Simulation summary

Q: What does HSE06 give for TlMnP3O9 (space group Pnma, #62)?
A: The ε_∞ is 2.57, the real part of the refractive index is 1.60, the Δn is 0.028, the optical reflectivity at photon energies below E_g is 0.054 and the α_e is 17.5 Å³ per formula unit.

Q: What does r²SCAN + spin-orbit coupling give for ordered InSb0.5P0.5 (space group I-42d, #122) (remark: The undoped crystal's own electrons and holes change the coefficient by 10 μV/K or more up to 10¹⁸ per cm³ at 600 K and up to 10¹⁹ at 900 K, and the second set's often at heavier doping and lower temperature too. Those values, of which some even have their sign reversed, hang on the gap, and on giving electrons and holes the same relaxation time. r2SCAN usually makes a gap too narrow. HSE06 gives these bands a gap of 0.69 eV)?
A: The intrinsic carrier concentration at 300 K is 4.9e+14 cm⁻³, the intrinsic carrier concentration at 600 K is 9e+16 cm⁻³ and the intrinsic carrier concentration at 900 K is 7.2e+17 cm⁻³.

Q: What does r2SCAN give for the Li 1s core level of Li2HgPb5 (space group Cmcm) (reference: lithium, in space group 229)?
A: The XPS binding energy referenced to E_F is 55.40 eV, the core-level shift is 0.70 eV, the ΔBE (initial-state contribution) is 0.39 eV and the core-hole screening contribution to the binding energy shift is 0.31 eV.

Task: estimate the r2SCAN result for Na2BaSi2O6 (space group P21, #4).
Answer: largest longitudinal piezoelectric stress constant 0.22 C/m², effective d_33 along the optimum direction 3.6 pC/N, largest piezoelectric shear constant d 6.4 pC/N, magnitude of the hydrostatic piezoelectric coefficient d_h 1.2 pC/N, largest longitudinal open-circuit electric field per unit uniaxial stress 46.7 mV m/N and max. thickness-mode k² 0.7 %